Calculated properties

Within HSE06 on r²SCAN geometries, slip by 1/2[1-10] on the (110) plane in ZnS in F-43m (remark: not checked against measurements) is found to have an unstable stacking fault energy γ_usf with relaxation only normal to the slip plane of 1139 mJ/m². AlCl3 adsorbed on a free monolayer of WS2 (coverage 0.72 per nm², intact) was studied in r²SCAN+rVV10, where its net atoms-in-molecules (Bader) charge on the adsorbate equals 0.01 e and its ΔE_vac on adsorption equals 0.69 eV.